- KRbLiHgF6 (F-43m): SevenNet-0 (machine-learned potential) (remark: doubtful: the cell and its end members may not have kept one structure) energy of mixing ΔE_mix (reference states: Rb2LiHgF6 and K2LiHgF6, both in space group Fm-3m) 1.755 meV per atom